Computed values

Compound & System & Theory & Average in-plane Young's modulus of the sheet [N/m] \\
\hline
AlN & sheet & DFT (PBEsol) & 112.8 \\